{"formula": "Pb4Sn4S2Te3Se3", "sg": "P2/m", "xc": "DFT-r2SCAN", "ρ [g/cm3]": 6.964, "⟨dNN⟩ [Å]": 3.039, "lattice parameter a [Å]": 7.571, "unit-cell parameter b [Å]": 4.376, "c lattice constant [Å]": 14.52, "lattice parameter β (conventional cell) [deg]": 99.86}